DFT results

With LDA, we obtain for tin-site bismuth (Bi(Sn)) in Au2AgSn [P-6m2, No. 187] (1 in every 8 substituted) a mean distance from the doped site to its 6 nearest neighbours of 2.868 Å and a change in volume per atom of 0.640 %.
With PBE+D3(BJ), we obtain for B1 MgO (remark: doubtful: it includes the strain energy of another functional's geometry) a formation energy of -2.74 eV/atom. Experimentally, it has a formation enthalpy of -601 kJ/mol (cubic).
Calculations on the ordered AlP0.4As0.6 (11-20) surface [R3m, No. 160] (film thickness 8.0 Å) with PBE yield a surface energy of 0.75 J/m2.
With r²SCAN, we obtain for Si2GeO6 [C222] a density of 2.856 g/cm³, a mean distance to the nearest neighbour of 1.623 Å, a lattice constant a of 5.119 Å, a lattice constant b of 9.025 Å, a lattice constant c of 5.658 Å and a mean distance from Si to its 4 nearest neighbours of 1.610 Å.
With optB88-vdW, we obtain for a sheet of Bi2Sb2S3Te3 [C2/m] (1 layer) a hole mass (harmonic mean over directions) of 0.960 m_e.
Calculations on oxygen-site nitrogen (N(O)) (site 2 of 4) in CdSn5O6 [Pmm2, No. 25] (16.7% N substitution) with LDA yield a density of states within about 0.4 eV of the Fermi level of 0.160 states/eV per atom.
Calculations on SrBa2F6 [P-3m1, No. 164] with HSE06@PBE yield a calculated band gap of 8.87 eV.
With LDA, we obtain for a neutral aluminum monovacancy (V(Al)) (site 1 of 2) in Ga2AlAs3 [P1, No. 1] (24-atom simulation cell, with respect to the elemental phases) (remark: doubtful: it includes the strain energy of another functional's geometry) a formation energy of 3.87 eV.
With PBE, we obtain for the C54-TiSi2 (010) surface (film thickness 6.1 Å) a work function of 4.85 eV. Experiment gives TiSi2 (Fddd) a work function of 3.95 eV.
With r2SCAN+rVV10, we obtain for the hexagonal close-packed Tc (10-10) surface (film thickness 11.8 Å) a work function of 4.55 eV. Experiment gives Tc (P63/mmc) a work function of 4.58 eV (polycrystal).
With SevenNet-0 (machine-learned potential), we obtain for the zincblende AlN (110) surface (film thickness 10.8 Å) a surface energy of 2.16 J/m2.
Calculations on the ZrTa2C3 (11-20) surface [P-3m1, No. 164] (film thickness 9.6 Å) with r2SCAN+SOC (remark: doubtful: it includes the strain energy of another functional's geometry) yield a surface energy of 3.45 J/m2.
With RPBE, we obtain for the InBi (100) surface [P4/nmm, No. 129] (film thickness 7.3 Å) a work function of 3.63 eV.
Calculations on the CoNiAl2 (010) surface [Pmc21, No. 26] (film thickness 4.9 Å) with revPBE (remark: doubtful: it includes the strain energy of another functional's geometry) yield a surface energy of 1.66 J/m2.
Calculations on Pt5PdSi3 [C2, No. 5] with PBE yield a formation energy of -0.71 eV/atom.
Calculations on the Hg2MgSeTe2 (100) surface [I-4m2, No. 119] (film thickness 4.6 Å) with rSCAN (remark: doubtful: it includes the strain energy of another functional's geometry) yield a surface energy of 0.19 J/m2.